* ordered In0.6Ga0.4P [P4/mmm]: DFT-PBEsol cell volume per atom 20.3 Å3/atom
* AgSbTe2 [Cmmm]: HSE12 (remark: doubtful: it includes the strain energy of another functional's geometry) energy difference ΔE with respect to the Amm2 phase -40.75 meV per atom
* SnSi6C7 [Imm2]: AM05 (remark: doubtful: it includes the strain energy of another functional's geometry) formation enthalpy -0.03 eV atom⁻¹
* PdCo3 [P6_3/mmc], opposite spins on successive (0001) layers: PBEsol+SOC net magnetic moment μ 0.00 μB per atom
* calcite-type InBO3 [R-3c]: DFT-r2SCAN CBM effective mass 0.44 mₑ
* Ba2SeH2 [I4/mmm]: DFT-HSE06 CBM effective mass 0.46 mₑ
* Al2SrAs2 [R-3m]: DFT-PBEsol formation enthalpy -0.65 eV atom⁻¹
* NiPt5Sb [P4/mmm]: DFT-PBEsol (remark: doubtful) magnetocrystalline anisotropy energy (positive for an easy axis) -0.206 meV per atom, magnetocrystalline anisotropy energy density (positive for an easy axis) -2.042 MJ/m³
* Ir3Si2 [P-3m1]: HSE12s density of states within about 0.2 eV of the Fermi energy 0.172 states/eV per atom
* C7H3F2As [P21/m]: r2SCAN+D3(BJ) compression modulus 8 GPa
* Mo2TaN3 [R32]: SCAN density of states within about 0.2 eV of the Fermi energy 0.496 states/eV per atom
* YCr2AlO6 [R3]: HSEsol (remark: doubtful) CBM effective mass 1.57 mₑ